formula & system & functional & remark & nuclear quadrupole coupling constant C_Q of ¹⁷O [MHz] & η (EFG) \\
\hline
low-density non-crystalline InGaZnO$_{4}$ (mass density 4.75 g/cm³) & O atom (bonded to 3 In; 3.60 Å from the defect) at interstitial H (charge -1; as a hydroxyl; nearest metals Zn at 2.4 Å, In at 2.5 Å, Zn at 2.5 Å, Zn at 2.9 Å and Ga at 3.1 Å) & r²SCAN & such values missed their lab check; a learned potential made the glass; metals trap two of the electrons, and in HSE06 such forms are almost never as stable as charge +1 & 5.94 & 0.16 \\